Simulation summary

Within PET-OMAD-S (machine-learned potential), the (11-20) surface plane of rhombohedral ordered AlAs0.25Sb0.75 (#160) (film thickness 6.4 Å) is found to have a surface energy γ of 0.63 J/m2.
When SiO2 (phase not stated) is measured, the mean surface energy is 0.287 J/m². The (010) surface plane of orthorhombic silicon(IV) oxide (#33) (film thickness 14.2 Å) was studied in r2SCAN meta-GGA, where its surface energy γ equals 2.16 J/m2.
Within MACE-MPA-0 (machine-learned potential), the (001) surface plane of FeB-type titanium monosilicide (film thickness 14.9 Å) is found to have a surface energy γ of 2.36 J/m2.
Within SevenNet-l3i5 (machine-learned potential), the (010) surface plane of orthorhombic tantalum(V) oxide (#65) (film thickness 6.5 Å) is found to have a surface energy γ of 0.70 J/m2.
The (010) surface plane of monoclinic caustic soda (#11) (film thickness 11.8 Å) was studied in PBE+D3 (remark: doubtful: it includes the strain energy of another functional's geometry), where its surface energy γ equals 0.68 J/m2.
The (11-20) surface plane of rhombohedral yttrium orthoscandate (#161) (film thickness 8.3 Å) was studied in DFT (PBEsol), where its surface energy γ equals 1.30 J/m2.
The (010) surface of WMn2B4 (Immm) (4.6 Å film) was studied in r2SCAN meta-GGA (remark: doubtful: it includes the strain energy of another functional's geometry), where its surface energy γ equals 3.21 J/m2.
The (110) surface plane of zinc-blende cadmium(II) sulfide (film thickness 8.4 Å) was studied in DFT (PBE), where its surface energy γ equals 0.35 J/m2.
The (111) surface plane of fluorite-type cobalt disilicide (film thickness 9.2 Å) was studied in DFT (PBE) (remark: doubtful: it includes the strain energy of another functional's geometry), where its surface energy γ equals 1.56 J/m2.
Within DFT (PBE), the (100) surface plane of tetragonal BiCuSeO (#129) (film thickness 7.9 Å) is found to have a surface energy γ of 0.35 J/m2.
Within r2SCAN meta-GGA, the (100) surface plane of orthorhombic nickel monosilicide (#59) (film thickness 13.3 Å) is found to have a surface energy γ of 1.60 J/m2.
Within revPBE+D3(BJ), the (010) surface of BeZn2S2Se (Imm2) (16.7 Å film) (remark: doubtful: it includes the strain energy of another functional's geometry) is found to have a surface energy γ of 0.83 J/m2.
Within DFT (PBE), the (110) surface plane of orthorhombic Pt-Pd-Au-In compound PtPdAuIn (#25) (film thickness 4.8 Å) is found to have a surface energy γ of 0.88 J/m2.
The (100) surface of D022 ZrAl3 (I4/mmm) (5.9 Å film) was studied in DFT (PBE), where its surface energy γ equals 1.75 J/m2.
Within SevenNet-l3i5 (machine-learned potential), the (11-20) surface plane of rhombohedral HfSiC2 (#160) (film thickness 8.2 Å) (remark: doubtful: the cell, or its vacuum, may be too small for this result) is found to have a surface energy γ of 1.11 J/m2.
When GaAs (F-43m) is measured, the surface energy is 0.76 J/m² (single crystal, (110) face, double cantilever beam). The (11-20) surface plane of wurtzite gallium monoarsenide (#186) (film thickness 4.0 Å) was studied in DFT (PBEsol), where its surface energy γ equals 0.53 J/m2.
Within WC, the (110) surface plane of monoclinic indium(II) telluride (#12) (film thickness 12.4 Å) (remark: doubtful: it includes the strain energy of another functional's geometry) is found to have a surface energy γ of 0.26 J/m2.
Within optB88-vdW, the (100) surface plane of tetragonal WGeSi (#107) (film thickness 9.8 Å) (remark: doubtful: it includes the strain energy of another functional's geometry) is found to have a surface energy γ of 2.23 J/m2.
The (001) surface plane of monoclinic GaAlS3 (gallium aluminum sulfide) (#12) (film thickness 13.5 Å) was studied in r2SCAN meta-GGA, where its surface energy γ equals 0.74 J/m2.
The (100) surface plane of monoclinic ordered Ta0.5Nb0.5Ru (#10) (film thickness 13.5 Å) was studied in DFT (PBEsol), where its surface energy γ equals 2.48 J/m2.
Within PW91, the (100) surface plane of orthorhombic HfSnO4 (hafnium tin oxide) (#65) (film thickness 13.6 Å) (remark: doubtful: it includes the strain energy of another functional's geometry) is found to have a surface energy γ of 0.87 J/m2.
Within DFT-LDA, the (001) surface plane of B27-titanium monoboride (film thickness 9.0 Å) is found to have a surface energy γ of 3.56 J/m2.
The (001) surface plane of monoclinic ordered Hf0.5Zr0.5O2 (#14) (film thickness 10.8 Å) was studied in DFT (PBE), where its surface energy γ equals 1.29 J/m2.
Within PET-OMat-S (machine-learned potential), the (11-20) surface plane of rhombohedral Be3ZnS2Se2 (#160) (film thickness 5.4 Å) is found to have a surface energy γ of 0.37 J/m2.